Computed values

Compound; Symmetry; Functional; Remark; B0 [GPa]
La3MoW2N6; C2/m; DFT (r2SCAN); -; 194
Tl2CSe3; C2/c; PET-OMat-S (machine-learned potential); doubtful: it relaxed to a cell whose proportions differ from the given one's by over 8%; 6
Ti2Au; No. 139; EAM (force field); doubtful: it relaxed to a cell whose proportions differ from the given one's by over 8%; 110
CaRhCoP2; No. 119; PET-OMat-S (machine-learned potential); -; 112